Simulation summary

Q: What does RPBE//rev-vdW-DF2 give for SiHI2 adsorbed on Si-terminated tetragonal WSi2(112) precovered with 4.0 N(CH3)2 per nm² (1.24 nm² cell) (remark: the same calculation in rev-vdW-DF2 missed its lab check on clean surfaces; an adsorbed state may be short-lived)?
A: The change in adsorption energy relative to the clean surface (positive = weaker binding) is 2.00 eV.

Task: estimate the PBE0-D3(BJ)/SMD//B3LYP-D4 result for aqueous Ge-Si scission with HF as the etching species (Ge(SiH3)(OH)2-SiH3 cluster for SiGe) (with 6 extra explicit water molecules and 1 M etchant, via an associative route) (remark: this method missed its lab check; ωB97M-V's barriers for Ge and SiGe are far above those from measured etch rates).
Answer: activation free energy at 25 °C (largest rise from the reactants or any earlier minimum) 140.0 kJ/mol and log10 of the Eyring rate constant per bond (s⁻¹) at 25 °C and 1 M etchant -11.7

Task: estimate the LAK with a full core hole on r2SCAN geometries result for an O atom (neighbours Ga at 1.85 Å (which has 4 O), In at 2.10 Å (6 O), In at 2.24 Å (6 O)) in amorphous indium gallium oxide with an atomic In:Ga ratio of 3:1 (sample 5, generated by quenching, no defect introduced, smeared by 1 eV, energy axis anchored to the peak position measured for ZnO) (remark: such values missed their lab check; a learned potential made the glass).
Answer: onset energy of the oxygen K-edge NEXAFS spectrum at the 0.25 Mb level 531.80 eV, E_centroid (O K-edge XAS, 528–548 eV) 538.01 eV, O K-edge XAS peak position (1st of 3 peaks) 533.7 eV, E_peak (O K-edge XAS, 2nd of 3 peaks) 540.6 eV and O K-edge absorption peak energy (3rd of 3 peaks) 545.0 eV

Q: What does r2SCAN give for CoAl [Pm-3m] (pulled along [100] under a steady isostatic pressure of 4 GPa, otherwise free to deform, stress and strain zeroed after pressurization) (remark: run without spin, though a magnetic state lies lower at the highest stress; past the first instability in r2SCAN)?
A: The lateral strain ε_lat normal to the plane containing the load axis and [010] at 57.5% longitudinal tensile strain is -11.3 %, the lateral strain ε_lat normal to the plane containing the load axis and [010] at 60% longitudinal tensile strain is -11.5 %, the lateral strain ε_lat normal to the plane containing the load axis and [010] at 62.5% longitudinal tensile strain is -11.6 %, the lateral strain ε_lat normal to the plane containing the load axis and [010] at 65% longitudinal tensile strain is -11.8 %, the lateral strain ε_lat normal to the plane containing the load axis and [010] at 67.5% longitudinal tensile strain is -12.0 % and the lateral strain ε_lat normal to the plane containing the load axis and [010] at 70% longitudinal tensile strain is -12.1 %.

Q: What does G0W0@ωB97X-D3(BJ)//ωB97X-D3(BJ) give for gaseous BH2(NEt2) (name: (diethylamino)borane)?
A: The ionisation energy of occupied level 1, counted from the highest, degenerate levels grouped is 9.6 eV, the ionisation energy of occupied level 2, counted from the highest, degenerate levels grouped is 11.6 eV, the ionisation energy of occupied level 3, counted from the highest, degenerate levels grouped is 12.3 eV, the ionisation energy of occupied level 4, counted from the highest, degenerate levels grouped is 12.6 eV, the ionisation energy of occupied level 5, counted from the highest, degenerate levels grouped is 13.4 eV and the ionisation energy of occupied level 6, counted from the highest, degenerate levels grouped is 13.5 eV.

Q: What does ωB97X-D3(BJ) give for the product complex of the vapor-phase ligand redistribution Ti(CH3)3F + Al(CH3)3 → Ti(CH3)4 + Al(CH3)2F (calculated as a singlet)?
A: The Al–F distance (bond formed in the reaction) is 1.84 Å and the Al-F MBO (bond formed on reaction) is 0.52.

Task: estimate the r2SCAN+rVV10 result for the band of the antisymmetric deformation of CH3 bonded to N (mixed with the umbrella of CH3 bonded to N; the higher in wavenumber of 2 such; 16 modes per cell) at the reacting site after the step Ta(NMe2)5 → Ta(NMe2)4* + NMe2* on bare Ru(0001) surface (1.0 nm² supercell) (remark: such values missed their lab check in r2SCAN+rVV10; the product may have lower forms).
Answer: intensity-weighted harmonic frequency ΣI_iω_i/ΣI_i 1483 1/cm and harmonic frequency of the deuterated isotopologue (D replacing H) 1072 1/cm

Q: What does RPBE give for an isolated manganese adatom on TiN(111) with NH groups filling all nitrogen sites of the next growth layer (remark: the same calculation in r2SCAN+rVV10 missed its lab check on metal adatoms; functionals disagree on its spin; an idealized termination)?
A: The adsorption energy relative to the free atom (negative = bound) is -1.541 eV.